r²SCAN+rVV10 gives Na2PtSe2 in Cmc2_1 a mass density of 6.01 g/cc, a decomposition energy ΔE_d (compound minus competing phases) of -27 meV atom⁻¹ and an E_coh of 3.70 eV/atom.
As measured, TiV2O5 (C2/c) has a density of 4.536 g/cm³ (berdesinskiite, from X-ray cell). DFT-PBE gives TiV2O5 in C2/c a mass density of 4.53 g/cc, a decomposition energy ΔE_d (compound minus competing phases) of 38 meV atom⁻¹, an E_coh of 6.49 eV/atom and a total DOS at the Fermi energy of 0.50 per eV per atom.
r²SCAN+rVV10 predicts that GdMg5Bi4 in P-3m1 has a mass density of 6.51 g/cc, a decomposition energy ΔE_d (compound minus competing phases) of 31 meV atom⁻¹, an E_coh of 2.78 eV/atom and a total DOS at the Fermi energy of 0.29 per eV per atom.
DFT-r2SCAN gives PbSb2F12 in Pa-3 a mass density of 5.23 g/cc and an E_coh of 3.75 eV/atom.
r²SCAN+rVV10 predicts that Mg2CrRuO6 in P-31c has a mass density of 4.89 g/cc, a decomposition energy ΔE_d (compound minus competing phases) of 54 meV atom⁻¹ and an E_coh of 5.33 eV/atom.
As measured, Al(OH)3 (P1) has a density of 2.42 g/cm³ (nordstrandite). r²SCAN+D4 gives Al(OH)3 in P1 a mass density of 2.51 g/cc and a decomposition energy ΔE_d (compound minus competing phases) of 14 meV atom⁻¹.
r²SCAN+rVV10 predicts that Rb2PdSe2 in Immm has a mass density of 5.02 g/cc, a decomposition energy ΔE_d (compound minus competing phases) of -53 meV atom⁻¹ and an E_coh of 3.35 eV/atom.
DFT-r2SCAN gives Rb2UTcO6 in Fm-3m a mass density of 7.08 g/cc, a decomposition energy ΔE_d (compound minus competing phases) of 28 meV atom⁻¹ and an E_coh of 5.49 eV/atom.
r²SCAN+rVV10 gives Mn2NiBe in P4mm a mass density of 6.61 g/cc, a decomposition energy ΔE_d (compound minus competing phases) of 52 meV atom⁻¹, an E_coh of 4.12 eV/atom and a total DOS at the Fermi energy of 0.49 per eV per atom.
When CrN (Fm-3m) is measured, the density is 6.1 g/cm³ (NaCl type, X-ray density, X-ray powder diffraction) and the cohesive energy is 5.14 eV per atom (NaCl type). DFT-r2SCAN predicts that rock-salt CrN in Fm-3m has a mass density of 6.17 g/cc and an E_coh of 5.00 eV/atom.
DFT-r2SCAN predicts that Hf2Fe3Co3B4 in P6/mmm has a mass density of 10.00 g/cc, a decomposition energy ΔE_d (compound minus competing phases) of 238 meV atom⁻¹, an E_coh of 5.88 eV/atom and a total DOS at the Fermi energy of 0.46 per eV per atom.
r²SCAN+rVV10 predicts that CsFeF3 in C2/m has a mass density of 5.06 g/cc, a decomposition energy ΔE_d (compound minus competing phases) of 34 meV atom⁻¹ and an E_coh of 4.37 eV/atom.
DFT-r2SCAN gives LiMgAgSn in F-43m a mass density of 5.56 g/cc, an E_coh of 2.56 eV/atom and a total DOS at the Fermi energy of 0.13 per eV per atom.
DFT-r2SCAN predicts that YMn4Ag3 in P4/mmm has a mass density of 7.39 g/cc, a decomposition energy ΔE_d (compound minus competing phases) of 66 meV atom⁻¹, an E_coh of 3.26 eV/atom and a total DOS at the Fermi energy of 0.42 per eV per atom.
DFT-r2SCAN predicts that Cr3GeN in P-42_1m has a mass density of 6.41 g/cc, a decomposition energy ΔE_d (compound minus competing phases) of 33 meV atom⁻¹, an E_coh of 4.14 eV/atom and a total DOS at the Fermi energy of 0.47 per eV per atom.
DFT-r2SCAN predicts that NiAlSi in I4/mmm has a mass density of 4.57 g/cc, a decomposition energy ΔE_d (compound minus competing phases) of 25 meV atom⁻¹, an E_coh of 4.77 eV/atom and a total DOS at the Fermi energy of 0.29 per eV per atom.
r²SCAN+U gives Co2MnMoO6 in R3 a mass density of 5.58 g/cc and a decomposition energy ΔE_d (compound minus competing phases) of 53 meV atom⁻¹.
r²SCAN+rVV10 predicts that Rb2TaAgPo4 in C2 has a mass density of 6.80 g/cc and an E_coh of 3.37 eV/atom.
DFT-r2SCAN predicts that NbNiAl in F-43m has a mass density of 6.25 g/cc and an E_coh of 5.30 eV/atom.
DFT-r2SCAN predicts that Ca2MgSb2 in P4/mbm (ISPIN = 1) has a mass density of 3.98 g/cc, an E_coh of 3.02 eV/atom and a total DOS at the Fermi energy of 0.46 per eV per atom.
r²SCAN+U gives AgMnO2 in I-42d a mass density of 6.47 g/cc and a decomposition energy ΔE_d (compound minus competing phases) of 283 meV atom⁻¹.
In experiments on Ta3AlC2 (P63/mmc), the density is 12.2 g/cm³ (theoretical density from lattice parameters). DFT-PBE gives Ta3AlC2 in P63/mmc a mass density of 12.30 g/cc, a decomposition energy ΔE_d (compound minus competing phases) of -13 meV atom⁻¹, an E_coh of 7.84 eV/atom and a total DOS at the Fermi energy of 0.08 per eV per atom.
r²SCAN+D4 gives AlNbBr8 in Cmcm a mass density of 3.85 g/cc and a decomposition energy ΔE_d (compound minus competing phases) of -4 meV atom⁻¹.
DFT-PBE gives Cs2SrBi3 in P6_3/mmc a mass density of 6.50 g/cc, a decomposition energy ΔE_d (compound minus competing phases) of 57 meV atom⁻¹, an E_coh of 2.26 eV/atom and a total DOS at the Fermi energy of 0.36 per eV per atom.
DFT-r2SCAN predicts that W2FeB2 in P4/mbm has a mass density of 14.06 g/cc, a decomposition energy ΔE_d (compound minus competing phases) of -26 meV atom⁻¹, an E_coh of 6.97 eV/atom and a total DOS at the Fermi energy of 0.35 per eV per atom.
DFT-r2SCAN predicts that LaNi6P2 in Cmcm has a mass density of 7.49 g/cc, a decomposition energy ΔE_d (compound minus competing phases) of 105 meV atom⁻¹, an E_coh of 4.83 eV/atom and a total DOS at the Fermi energy of 0.67 per eV per atom.
DFT-r2SCAN gives cubic Laves phase ScFe2 a mass density of 5.96 g/cc, a decomposition energy ΔE_d (compound minus competing phases) of -76 meV atom⁻¹, an E_coh of 4.62 eV/atom and a total DOS at the Fermi energy of 0.63 per eV per atom.
DFT-r2SCAN predicts that SrCaSi2N4 in P2_1 has a mass density of 3.98 g/cc and an E_coh of 5.42 eV/atom.
DFT-r2SCAN gives Gd3Mg in I4/mmm a mass density of 6.54 g/cc, a decomposition energy ΔE_d (compound minus competing phases) of 30 meV atom⁻¹, an E_coh of 3.46 eV/atom and a total DOS at the Fermi energy of 0.94 per eV per atom.
r²SCAN+rVV10 predicts that Na4CuAuBi2 in C2/m has a mass density of 6.30 g/cc, a decomposition energy ΔE_d (compound minus competing phases) of 43 meV atom⁻¹ and an E_coh of 2.53 eV/atom.
DFT-r2SCAN gives ZrNi2Al5 in I4/mmm a mass density of 4.93 g/cc, a decomposition energy ΔE_d (compound minus competing phases) of 3 meV atom⁻¹, an E_coh of 4.74 eV/atom and a total DOS at the Fermi energy of 0.29 per eV per atom.
DFT-PBE gives Ba2MnSbO6 in Fm-3m a mass density of 6.69 g/cc, a decomposition energy ΔE_d (compound minus competing phases) of 70 meV atom⁻¹, an E_coh of 5.03 eV/atom and a total DOS at the Fermi energy of 0.09 per eV per atom.